DFT results

HSE gives H1 K1 O1 in P2₁, No. 4 a calculated band-gap energy of 5.6 eV. GGA-PBEsol gives O2 Sr1 Zn1 in R-3m, No. 166 a total (electronic + ionic) dielectric constant of 7. DFT-LDA gives Ag1 F6 Na1 in R-3, No. 148 a modulus of rigidity (Hill average) of 11.34 GPa, a Hill Young's modulus EH of 30.94 GPa, an elastic stiffness constant C11 of 55.68 GPa, an elastic stiffness constant C12 of 29.99 GPa and an elastic stiffness constant C13 of 29.89 GPa. GGA-PBEsol gives Ga1 Hf1 Ti1 Zn1 in I-4m2, No. 119 a volume per atom of 16 Å³ per atom. DFT-LDA predicts that O8 Ru1 W3 in Immm, No. 71 (remark: doubtful: the cell and its end members may not have kept one structure) has an energy of mixing ΔE_mix (reference states: RuO₂ and WO₂, both in space group P42/mnm) of -49.02 meV per atom. GGA-PBEsol gives Al2 In1 P3 in Cc, No. 9 a formation energy from the elements of -0.5 eV per atom. GGA-PBEsol predicts that Cd1 Sc1 Zn1 Zr1 in P4mm, No. 99 has a calculated band-gap energy of 0.0 eV. r2SCAN+SOC predicts that Pt2IBr3 in P1 (remark: doubtful: it includes the strain energy of another functional's geometry) has an energy of mixing ΔE_mix (reference states: PtI₂ and PtBr₂, both in space group P21/c) of 5.118 meV per atom. HISS gives Be2Cd2STe3 in Pmm2 (on the lattice of Be2Hg2STe3) a calculated Eg (direct) of 2.285 eV. r²SCAN predicts that AgZr3 in P-6m2 has a ρλ perpendicular to the c-axis of 11.09 10⁻¹⁶ Ω m² and a c-axis resistivity–mean free path product of 12.33 10⁻¹⁶ Ω m². HSE predicts that Cu2Sb-type MnAlGe in P4/nmm, No. 129 (under 5 GPa pressure) (remark: doubtful) has a lowest optical-branch frequency at the BZ center (negative for an imaginary mode) of 119.2 cm^-1. LDA (VWN) gives K4 Se1 Te1 in P4/mmm, No. 123 (remark: doubtful) a hole eff. mass (directional harmonic avg.) of 2.280 m_e. In the lab, Se (hexagonal tellurium structure) shows a band gap of 1.8 eV (298 K). Hartree-Fock predicts that Se in C222₁, No. 20 has a calculated band-gap energy of 8.3 eV. PET-OMat-S+D3(BJ) (machine-learned potential) predicts that I4 Mg1 V1 in R-3m, No. 166 ([11-20] axis strained uniaxially by +2.4%) has an elastic strain energy of 2.874 meV per atom and a tension-positive uniaxial stress of 1.157 GPa. PBEsol+D3 gives Hg1 Mg1 Te5 Zn3 in R3m, No. 160 an electron effective mass of 0.07 m_e. GGA-PBEsol predicts that In1 S3 Y1 in Pnma, No. 62 has a total (electronic + ionic) dielectric constant of 26. HSE gives Mg1 S4 Si1 Zn1 in Imma, No. 74 a calculated band-gap energy of 1.8 eV. GGA-PBEsol predicts that Al1 Nb1 Ni1 Ru1 in I-4m2, No. 119 has an elastic-constant Debye temperature TD of 393.0 K. r²SCAN predicts that Br5 Cl1 Rb2 Ru1 in I4mm, No. 107 has a volume per atom of 32 Å³ per atom. LAK predicts that C1 P1 Sb2 Zr4 in P-3m1, No. 164 has a volume per atom of 20 Å³ per atom. Measurements on CdS (hexagonal (greenockite)) at ambient pressure find a band gap of 2.42 eV (direct). HSE predicts that CdS in P63mc (at 10 GPa) has a calculated band-gap energy of 2.4 eV. GGA-PBEsol predicts that Ca1 O3 Pd1 in R-3, No. 148 has an elastic stiffness constant C33 of 180.8 GPa, an elastic stiffness constant C44 of 64.26 GPa, a Poisson's ratio (Hill) of 0.346, a polycrystalline longitudinal sound velocity of 6.313 km/s, a transverse wave speed cT in a polycrystalline solid of 3.063 km/s and an elastic-constant Debye temperature TD of 442.6 K. r²SCAN predicts that Co5 Mn1 in P-62m, No. 189 has a net magnetic moment μ of 2.1 Bohr magnetons per atom. GGA-PBEsol predicts that Ag1 Ni1 Y1 in Imma, No. 74 has a volume per atom of 18 Å³ per atom.